* tetragonal ordered BeS0.5Se0.5 (space group I-42d), -1% biaxial strain in the (100) plane: HSE06 (remark: doubtful) average electron effective mass 0.34 mₑ
* NaMgAsI6 (space group P312): SevenNet-l3i5+D3(BJ) (machine-learned potential) bulk modulus 22 GPa
* monoclinic C8H8BrNO2 (space group P2_1), at 4 GPa: rVV10 (remark: doubtful: the cell isn't fully relaxed) lowest zone-center optical phonon frequency (negative if imaginary) 42.85 cm⁻¹
* hexagonal Nb6ZnBi2 (space group P-62m): PBEsol elastic stiffness coefficient c33 202.4 GPa, elastic stiffness coefficient c44 53.83 GPa, VRH Poisson's ratio 0.348, polycrystalline P-wave velocity 4.543 km/s, speed of sound (shear waves, polycrystal) 2.192 km/s, θD^el 274.6 K
* hexagonal V4C2SnPb (space group P-6m2): HSE06 bulk modulus 140 GPa
* Zr2TlN MAX phase: SevenNet-0 (machine-learned potential) elastic stiffness coefficient c44 27.42 GPa, VRH Poisson's ratio 0.382, polycrystalline P-wave velocity 4.194 km/s, speed of sound (shear waves, polycrystal) 1.832 km/s, θD^el 234.6 K
* monoclinic Pb2Mn2STe3 (space group C2/m), on the lattice of Pb2Cd2STe3: r2SCAN total magnetic moment per atom 1.25 Bohr magnetons per atom
* tetragonal MgPt5P (space group P4/mmm): r2SCAN average DOS within approximately ±0.2 eV of the Fermi level 0.407 states/eV per atom
* monoclinic Co2Pt2NiAl (space group C2/m), -3% uniaxial strain along [001]: PET-OMat-S (machine-learned potential) V/N 12.8 Å^3/atom
* trigonal Mn3Ni2Cu (space group P3m1): PBEsol V/N 10.5 Å^3/atom
* C2H4N2S2 (space group P21/c), at 1 GPa: rVV10 V/N 11.4 Å^3/atom
* tetragonal VAu (space group P4/mmm): r2SCAN ΔHf -0.08 eV atom⁻¹